First-principles data

Q: What does GGA-PBEsol give for KLi2Sb in Pmmn?
A: The wavenumber of the lowest-lying optical phonon at the Brillouin zone centre (negative if imaginary) is 75.07 cm-1.

Q: What does GGA-PBEsol give for Fe2Ir in Cmcm (remark: not the ground state; doubtful)?
A: The wavenumber of the lowest-lying optical phonon at the Brillouin zone centre (negative if imaginary) is 109.5 cm-1.

Q: What does PET-MAD-S 1.6+D3(BJ) (machine-learned potential) give for FrK2H3 in P-3m1?
A: The wavenumber of the lowest-lying optical phonon at the Brillouin zone centre (negative if imaginary) is 45.28 cm-1.

Task: estimate the MACE-MPA-0 (machine-learned potential) result for HfTi4N5 in I4/mmm.
Answer: wavenumber of the lowest-lying optical phonon at the Brillouin zone centre (negative if imaginary) 99.39 cm-1

Task: estimate the GGA-PBEsol result for Ba2SrIn in I-4.
Answer: wavenumber of the lowest-lying optical phonon at the Brillouin zone centre (negative if imaginary) 16.57 cm-1

Task: estimate the PET-OMat-S (machine-learned potential) result for Hf2CSb in P63/mmc.
Answer: wavenumber of the lowest-lying optical phonon at the Brillouin zone centre (negative if imaginary) 56.12 cm-1

Q: What does GGA-PBEsol give for CdHg2ZnS4 in I-42m?
A: The wavenumber of the lowest-lying optical phonon at the Brillouin zone centre (negative if imaginary) is 33.68 cm-1.

Q: What does SevenNet-l3i5 (machine-learned potential) give for Na5HCl4 in I4/mmm?
A: The wavenumber of the lowest-lying optical phonon at the Brillouin zone centre (negative if imaginary) is -155.2 cm-1.

Q: What does GGA-PBEsol give for Pb2Cd2SnSe5 in R-3m?
A: The wavenumber of the lowest-lying optical phonon at the Brillouin zone centre (negative if imaginary) is 34.70 cm-1.

Task: estimate the GGA-PBEsol result for In5AsSb4 in R-3m.
Answer: wavenumber of the lowest-lying optical phonon at the Brillouin zone centre (negative if imaginary) 38.05 cm-1

Q: What does PET-OMAD-S (machine-learned potential) give for In2GaTe2Se in Imm2?
A: The wavenumber of the lowest-lying optical phonon at the Brillouin zone centre (negative if imaginary) is 42.65 cm-1.

Task: estimate the MACE-MPA-0 (machine-learned potential) result for GdScO3 in P21/m.
Answer: wavenumber of the lowest-lying optical phonon at the Brillouin zone centre (negative if imaginary) 93.04 cm-1

Q: What does PET-OMat-S (machine-learned potential) give for SrFe2NAs in Cmcm?
A: The wavenumber of the lowest-lying optical phonon at the Brillouin zone centre (negative if imaginary) is 117.2 cm-1.

Task: estimate the GGA-PBEsol result for BeZnTe2 in Pna21.
Answer: wavenumber of the lowest-lying optical phonon at the Brillouin zone centre (negative if imaginary) 49.90 cm-1

Q: What does PET-OMat-S (machine-learned potential) give for Rh3CoGa4 in P4/mmm?
A: The wavenumber of the lowest-lying optical phonon at the Brillouin zone centre (negative if imaginary) is 64.39 cm-1.

Q: What does PET-MAD-S 1.6 (machine-learned potential) give for KLiBr2 in Cmcm?
A: The wavenumber of the lowest-lying optical phonon at the Brillouin zone centre (negative if imaginary) is -28.79 cm-1.

Q: What does PET-OMAD-S (machine-learned potential) give for Nb3Al8 in C2/m?
A: The wavenumber of the lowest-lying optical phonon at the Brillouin zone centre (negative if imaginary) is 130.0 cm-1.

Task: estimate the GGA-PBEsol result for Ba2SrAg in Pnma.
Answer: wavenumber of the lowest-lying optical phonon at the Brillouin zone centre (negative if imaginary) 21.68 cm-1

Q: What does r²SCAN give for CuNi3Sn2Sb in Cm?
A: The wavenumber of the lowest-lying optical phonon at the Brillouin zone centre (negative if imaginary) is 84.00 cm-1.

Q: What does GGA-PBEsol give for BaGa2Ge2 in Cmcm?
A: The wavenumber of the lowest-lying optical phonon at the Brillouin zone centre (negative if imaginary) is 55.54 cm-1.

Task: estimate the PET-OMat-S (machine-learned potential) result for Ru4RhNi in P3m1.
Answer: wavenumber of the lowest-lying optical phonon at the Brillouin zone centre (negative if imaginary) 76.82 cm-1

Q: What does PET-OMat-S (machine-learned potential) give for Cs2KI3 in P-3m1?
A: The wavenumber of the lowest-lying optical phonon at the Brillouin zone centre (negative if imaginary) is 30.48 cm-1.

Q: What does optB88-vdW give for Pb4Cd2Se5Te in P-3m1?
A: The wavenumber of the lowest-lying optical phonon at the Brillouin zone centre (negative if imaginary) is 23.32 cm-1.

Q: What does GGA-PBEsol give for Y2Cu2GeSn in P3m1?
A: The wavenumber of the lowest-lying optical phonon at the Brillouin zone centre (negative if imaginary) is 101.4 cm-1.

Q: What does PET-MAD-S 1.6 (machine-learned potential) give for Mg2PdAl in P63/mmc?
A: The wavenumber of the lowest-lying optical phonon at the Brillouin zone centre (negative if imaginary) is 93.98 cm-1.

Q: What does r²SCAN give for NiGaO3 in R-3?
A: The wavenumber of the lowest-lying optical phonon at the Brillouin zone centre (negative if imaginary) is 173.5 cm-1.

Q: What does GGA-PBEsol give for HfTiTaPd in P4mm?
A: The wavenumber of the lowest-lying optical phonon at the Brillouin zone centre (negative if imaginary) is 112.4 cm-1.

Task: estimate the GGA-PBEsol result for Sc5Ir4Pd in P4/mmm.
Answer: wavenumber of the lowest-lying optical phonon at the Brillouin zone centre (negative if imaginary) 48.79 cm-1

Task: estimate the PET-OMAD-S+D3(BJ) (machine-learned potential) result for Hf6In2S in Fm-3m.
Answer: wavenumber of the lowest-lying optical phonon at the Brillouin zone centre (negative if imaginary) 49.53 cm-1

Q: What does PET-OMAD-S (machine-learned potential) give for Pd5AuAl6 in P2/m?
A: The wavenumber of the lowest-lying optical phonon at the Brillouin zone centre (negative if imaginary) is 52.60 cm-1.

Task: estimate the GGA-PBEsol result for Nb4Mn5Al in P4/mmm.
Answer: wavenumber of the lowest-lying optical phonon at the Brillouin zone centre (negative if imaginary) 61.36 cm-1

Task: estimate the PET-OMat-S (machine-learned potential) result for Ti8Si in I4/mmm.
Answer: wavenumber of the lowest-lying optical phonon at the Brillouin zone centre (negative if imaginary) 126.7 cm-1